- gas-phase dissociative electron attachment e⁻ + Nb(vinyl)Cl4 → NbCl4⁻ + C2H3: r2SCAN-D4//ωB97X-D3(BJ) (remark: not checked against measurements) thermochemical threshold at 0 K -0.43 eV
- gas-phase dissociative ionization e⁻ + GaMe3(OH2) → GaMe2(OH2)⁺ + CH3 + 2 e⁻: CCSD(T)//ωB97X-D3(BJ) (remark: not checked against measurements) thermochemical threshold at 0 K 8.43 eV
- the gas-phase dissociative ionization e⁻ + ZrS → Zr⁺ + S + 2 e⁻: B2GP-PLYP-D3(BJ)//ωB97X-D3(BJ) (remark: not checked against measurements; a ground state's spin is unsure; an atom's spin-orbit lowering may be too small) thermochemical threshold at 0 K 12.17 eV
- the gas-phase dissociative electron attachment e⁻ + Sn(NCO)4 → Sn(NCO)3 + NCO⁻: PBE0-D3(BJ)//ωB97X-D3(BJ) (remark: not checked against measurements) thermochemical threshold at 0 K 0.06 eV
- electron-induced heterolytic dissociation AlF<sub>3</sub>(CO) → AlF<sub>3</sub>⁻ + CO⁺ in the gas phase: r2SCAN-D4//ωB97X-D3(BJ) (remark: not checked against measurements) thermochemical threshold at 0 K 13.43 eV
- the gas-phase dissociative electron attachment e⁻ + SiHClI2 → SiHI2 + Cl⁻: CCSD(T)//ωB97X-D3(BJ) (remark: not checked against measurements) thermochemical threshold at 0 K 0.92 eV
- polar dissociation of an isolated TiOI2 molecule to TiI2⁺ and O⁻ by electron impact: B2GP-PLYP-D3(BJ)//ωB97X-D3(BJ) (remark: not checked against measurements) thermochemical threshold at 0 K 13.22 eV
- gas-phase DI channel e⁻ + FeCl<sub>2</sub>(CO) → 2e⁻ + FeCl(CO)⁺ + Cl: PBE0-D3(BJ)//ωB97X-D3(BJ) (remark: not checked against measurements) thermochemical threshold at 0 K 11.73 eV
- gas-phase DI channel e⁻ + RhOBr → 2e⁻ + RhBr⁺ + O: PBE0-D3(BJ)//ωB97X-D3(BJ) (remark: not checked against measurements) thermochemical threshold at 0 K 12.34 eV
- gas-phase dissociative electron attachment e⁻ + SiMe3(nPr) → SiMe2(nPr) + CH3⁻: CCSD(T)//ωB97X-D3(BJ) (remark: not checked against measurements) thermochemical threshold at 0 K 3.90 eV
- the gas-phase ion-pair formation e⁻ + InMe(NEtMe) → In(NEtMe)⁺ + CH3⁻ + e⁻: PBE0-D3(BJ)//ωB97X-D3(BJ) (remark: not checked against measurements) thermochemical threshold at 0 K 7.57 eV
- the gas-phase dissociative ionization e⁻ + HfO(OH) → Hf(OH) + O⁺ + 2 e⁻: PBE0-D3(BJ)//ωB97X-D3(BJ) (remark: not checked against measurements) thermochemical threshold at 0 K 21.22 eV
- gas-phase dissociative ionization e⁻ + FeCpEt(CO) → FeCpEt + CO⁺ + 2 e⁻: r2SCAN-D4//ωB97X-D3(BJ) (remark: not checked against measurements; a ground state's spin is unsure) thermochemical threshold at 0 K 15.60 eV
- gas-phase dissociative ionization e⁻ + nPr → C2H5⁺ + CH2 + 2 e⁻, parent molecule: propyl radical: ωB97M-V//ωB97X-D3(BJ) (remark: not checked against measurements) thermochemical threshold at 0 K 12.19 eV
- the gas-phase dissociative ionization e⁻ + SiH2Cl2 → SiH2Cl + Cl⁺ + 2 e⁻: B2GP-PLYP-D3(BJ)//ωB97X-D3(BJ) (remark: not checked against measurements) thermochemical threshold at 0 K 17.54 eV
- gas-phase dissociative electron attachment e⁻ + GaMe2Et → GaMeEt⁻ + CH3: PBE0-D3(BJ)//ωB97X-D3(BJ) (remark: not checked against measurements) thermochemical threshold at 0 K 2.19 eV
- gas-phase DI channel e⁻ + BCl<sub>2</sub>(NCO) → 2e⁻ + BCl(NCO)⁺ + Cl: B2GP-PLYP-D3(BJ)//ωB97X-D3(BJ) (remark: not checked against measurements) thermochemical threshold at 0 K 11.90 eV
- gas-phase DEA channel Ru(CO)<sub>2</sub>(PF<sub>3</sub>) + e⁻ → Ru(CO)<sub>2</sub>⁻ + PF<sub>3</sub>: PBE0-D3(BJ)//ωB97X-D3(BJ) (remark: not checked against measurements) thermochemical threshold at 0 K 0.27 eV
- gas-phase dissociative ionization e⁻ + NiH(dmap) → NiH⁺ + dmap + 2 e⁻, dmap: 1-dimethylamino-2-propoxo: ωB97M-V//ωB97X-D3(BJ) (remark: not checked against measurements) thermochemical threshold at 0 K 12.20 eV
- the gas-phase dissociative electron attachment e⁻ + CpH → Cp + H⁻, parent molecule: cyclopentadiene: ωB97M-V//ωB97X-D3(BJ) (remark: not checked against measurements) thermochemical threshold at 0 K 2.67 eV
- gas-phase ion-pair dissociation e⁻ + CoCl<sub>2</sub>(NH<sub>3</sub>) → CoCl(NH<sub>3</sub>)⁺ + Cl⁻ + e⁻: B2GP-PLYP-D3(BJ)//ωB97X-D3(BJ) (remark: not checked against measurements) thermochemical threshold at 0 K 7.45 eV
- the gas-phase dissociative electron attachment e⁻ + InMe2(CH2SiMe3) → InMe(CH2SiMe3) + CH3⁻: r2SCAN-D4//ωB97X-D3(BJ) (remark: not checked against measurements) thermochemical threshold at 0 K 2.54 eV
- gas-phase ion-pair formation e⁻ + GaMe2(nPr) → GaMe2⁺ + nPr⁻ + e⁻: ωB97M-V//ωB97X-D3(BJ) (remark: not checked against measurements) thermochemical threshold at 0 K 9.01 eV
- gas-phase dissociative ionization e⁻ + AlH2(NMe3) → AlH2 + NMe3⁺ + 2 e⁻: PBE0-D3(BJ)//ωB97X-D3(BJ) (remark: not checked against measurements) thermochemical threshold at 0 K 8.76 eV